First-principles data

Within GGA-PBEsol, a neutral Sc vacancy (site 2 of 3) in Sc5InN6 (Pmmm) (48-atom cell) (remark: doubtful: the moment doesn't fit the electron count, so bands are partly filled on this k-mesh) is found to have a calculated largest Eg near the Fermi energy of 0.633 eV and a calculated energy of the lowest unoccupied state relative to the highest occupied state of 0.000 eV.

A V_{La}^× center in tetragonal La2Ag4InGa3 (P-4m2) (30-atom simulation cell) was studied in r²SCAN, where its average DOS within approximately ±0.4 eV of the Fermi level equals 0.530 states/eV per atom.

Within GGA-PBEsol, Ti substituting for Ru in B20 RuGe (P213) (1 in 16) is found to have a substitution energy of -0.81 eV.

Within HSE, rhombohedral Ba2AuO2I (R-3m) is found to have a ΔEf of -2.00 eV/atom.

tetragonal Ca5PdAg4(1 0 1) (P4/mmm) (10.6 Å slab) was studied in r²SCAN, where its work function φ equals 3.18 eV.

A Zn_{Rh}^× center in tetragonal RhAg3Zn4 (P4/mmm) (32-atom supercell, referenced to the pure elements) was studied in HSE (remark: doubtful: it includes the strain energy of another functional's geometry), where its formation enthalpy equals 1.35 eV.

A thin film exposing the (100) face of SrMg2Ir2 (thickness t ≈ 11 Å (ordered-cell indices), Co substitution at the outermost Ir sites) was studied in HISS, where its calculated VBM–CBM gap equals 0.00 eV.

Within MACE-MPA-0 (machine-learned potential), NiPd3Ti4 (Cm) (remark: doubtful) is found to have a Debye temperature (elastic) of 275.6 K.